First-principles data

Within DFT-PBEsol, C40 niobium disilicide(0001) [P6_222, #180] (11.0-Å-thick slab) is found to have a workfunction of 4.13 eV. As measured, NbSi2 (P6222) has a work function of 4.19 eV (298 K).
Within r²SCAN+D3(BJ)-ATM, tetragonal PdRh2Si2(101) [P4/mbm, #127] (10.3-Å-thick slab) is found to have a workfunction of 4.73 eV.
hexagonal Cr6Ge6Sc(10-11) [P6/mmm, #191] (3.8-Å-thick slab) was studied in BEEF-vdW (remark: doubtful: the cells may be in different spin or electronic states, so their differences needn't come from the stated change), where its workfunction equals 4.75 eV.
Within r²SCAN+D3(BJ)-ATM, neutral antisite tellurium on the bismuth sublattice (next to 2 Se and 4 Te) in a sheet of Bi2Sb4SeTe8 (30-site supercell) (remark: doubtful) is found to have a workfunction of 4.78 eV.
Within BEEF-vdW, cubic InRu2Ta(110) [Fm-3m, #225] (6.7-Å-thick slab) is found to have a workfunction of 4.56 eV.
Within HSE12s, hexagonal BP2Ru3Sc3(10-10) [P-62m, #189] (11.3-Å-thick slab) is found to have a workfunction of 3.54 eV.
monoclinic Au2Pd5Zn2(010) [C2/m, #12] (6.0-Å-thick slab) was studied in DFT-PBEsol, where its workfunction equals 5.04 eV.
Within DFT (r2SCAN), tetragonal Au2BiCu2Sn(100) [I4mm, #107] (8.4-Å-thick slab) is found to have a workfunction of 4.42 eV.